Calculated properties

At the LAK on r2SCAN geometries level, a hydroxyl's O at an O vacancy holding two H (charge +2) in amorphous In-Ga-Zn oxide (In:Ga:Zn = 10:1:1) (remark: such values missed their lab check; a learned potential made the glass) shows a size of the quadrupole coupling C_Q of ¹⁷O (mean over 4 sites) of 5.44 MHz, a size of the quadrupole coupling C_Q of ¹⁷O (lowest of 4 sites) of 2.51 MHz, a size of the quadrupole coupling C_Q of ¹⁷O (highest of 4 sites) of 7.06 MHz and a scatter (1σ) of the size of the quadrupole coupling C_Q of ¹⁷O (over 4 sites) of 2.11 MHz.

At the LAK on r2SCAN geometries level, the O atom (of those within 4 Å) whose 1s level changes most at an O vacancy (charge 0) in amorphous Ga-Zn-O with Ga:Zn = 1:2 (remark: such values missed their lab check; a learned potential made the glass; some sites include a lasting rearrangement of the glass) shows a size of the quadrupole coupling C_Q of ¹⁷O (mean over 7 sites) of 3.70 MHz, a size of the quadrupole coupling C_Q of ¹⁷O (lowest of 7 sites) of 2.50 MHz, a size of the quadrupole coupling C_Q of ¹⁷O (highest of 7 sites) of 5.25 MHz and a scatter (1σ) of the size of the quadrupole coupling C_Q of ¹⁷O (over 7 sites) of 0.96 MHz.